According to HSE06 hybrid DFT, Sb on the S site (Sb_{S}) (next to 1 As and 3 Bi) in orthorhombic Bi3AsS6 (Cmc2_1, #36) (1-in-24 replacement) has a computed widest gap near the Fermi level of 0.754 eV, a computed gap between filled and empty levels of 0.754 eV, a net spin moment of the cell of 1 μB and a largest spin moment on one atom of 0.340 μB.